Relaxed structures from a DFT study of the reaction SiH4* + F* → SiH3* + HF* on Si-terminated MnP-type RhSi(011) (axes b < a < c) precovered with 10.1 F per nm²

They can include metastable forms and reference structures, such as a clean host or a free molecule. Learned potentials proposed many of the starting structures, and made any amorphous part.

A slab (F16Rh48Si48), relaxed in rev-vdW-DF2 with the first 48 atoms held:
112
Lattice="13.2151 0 0 -5.5688 11.9845 0 0 0 22.5" pbc="T T F"
Si 12.645 1.027 6
Si 5.431 1.414 6
Si 7.949 4.023 6
Si 0.735 4.41 6
Si 3.253 7.019 6
Si 9.255 7.406 6
Si -1.443 10.016 6
Si 4.559 10.403 6
Rh 10.353 0.718 6.726
Rh 1.421 2.201 6.726
Rh 5.657 3.714 6.726
Rh 9.94 5.197 6.726
Rh 0.961 6.71 6.726
Rh 5.244 8.194 6.726
Rh -3.735 9.707 6.726
Rh 0.548 11.19 6.726
Rh 3.475 0.243 6.992
Rh 7.711 1.756 6.992
Rh -1.221 3.239 6.992
Rh 3.015 4.752 6.992
Rh 7.298 6.235 6.992
Rh -1.681 7.748 6.992
Rh 2.602 9.231 6.992
Rh 6.838 10.744 6.992
Si 3.701 2.543 7.718
Si 9.702 2.93 7.718
Si -0.995 5.539 7.718
Si 5.006 5.926 7.718
Si 7.524 8.535 7.718
Si 0.31 8.922 7.718
Si 2.828 11.531 7.718
Si -4.386 11.918 7.718
Si 0.161 2.173 8.795
Si 6.162 2.559 8.795
Si 8.68 5.169 8.795
Si 1.466 5.556 8.795
Si 3.984 8.165 8.795
Si -3.23 8.552 8.795
Si -0.712 11.161 8.795
Si 5.289 11.548 8.795
Rh 6.848 0.35 9.521
Rh 11.084 1.863 9.521
Rh 2.152 3.346 9.521
Rh 6.388 4.859 9.521
Rh -2.544 6.343 9.521
Rh 1.692 7.856 9.521
Rh 5.975 9.339 9.521
Rh -3.004 10.852 9.521
Rh 4.226 1.39 9.714
Rh 8.419 2.905 9.728
Rh -0.463 4.392 9.729
Rh 8.035 7.371 9.74
Rh 3.351 10.363 9.742
Rh 7.548 11.887 9.74
Rh 3.761 5.942 9.755
Rh -0.944 8.934 9.81
Si 1.922 1.075 10.438
Si 10.458 4.08 10.445
Si 9.118 0.703 10.482
Si 4.433 3.696 10.477
Si -0.253 6.711 10.521
Si 5.76 7.104 10.518
Si 8.254 9.688 10.505
Si 1.086 10.094 10.472
Si 5.593 0.436 11.626
Si 6.942 3.758 11.63
Si 9.368 6.498 11.625
Si 2.229 6.727 11.646
Si 11.61 0.719 11.666
Si 0.889 3.46 11.691
Si 4.678 9.409 11.667
Si -2.443 9.717 11.673
Rh 11.756 3.023 12.139
Rh 7.112 6.038 12.138
Rh 2.368 9.015 12.136
Rh 3.249 0.185 12.168
Rh 7.647 1.535 12.246
Rh 3 4.487 12.169
Rh -1.715 7.381 12.303
Rh -0.231 10.196 12.336
Rh 6.761 10.473 12.257
Rh 0.652 1.145 12.374
Rh 9.234 4.164 12.385
Rh 0.367 5.644 12.445
Rh 4.432 7.03 12.42
Rh 5 2.654 12.493
Rh 8.861 8.726 12.492
Rh 4.125 11.694 12.457
Si 9.836 2.003 13.286
Si 2.661 2.279 13.261
Si -4.214 11.019 13.288
Si 4.856 4.814 13.7
Si -2.435 5.497 13.658
F 6.401 5.3 14.178
F 0.929 8.45 14.224
Si 7.273 0.407 14.264
F -1.23 4.594 14.334
Si -0.647 7.956 14.329
F 5.186 8.181 14.323
Si 6.41 9.314 14.265
F 0.439 11.324 14.317
F 7.623 8.342 14.75
F 2.874 11.362 14.743
F 10.055 1.963 14.881
F 2.48 2.383 14.854
F -4.064 11.01 14.889
F 9.957 5.983 14.951
F -1.376 9.226 14.989
F 4.225 4.802 15.173
F 6.979 1.337 15.524
F -0.536 6.898 15.519
F 6.057 10.224 15.521
